DFT results

compound; symmetry; system; functional; remark; result
Cu; Fm-3m; step along [010] on the (100) surface, unreconstructed, one layer high; RPBE on rescaled PBEsol geometries; the same calculation in r2SCAN+rVV10 missed its lab check; "ratio of step energies (this one's per length to that of the step along [011]) 1.36; step formation energy per length (extrapolated to an isolated step from terraces 5.4 to 12.5 Å wide) 60.9 meV/Å"
W; Im-3m; step along [1-10] on the (110) surface, unreconstructed, one layer high; RPBE on rescaled PBEsol geometries; the same calculation in r2SCAN+rVV10 missed its lab check; "ratio of step energies (this one's per length to that of the step along [1-11]) 1.15; step formation energy per length (extrapolated to an isolated step from terraces 4.7 to 14.2 Å wide) 205.0 meV/Å"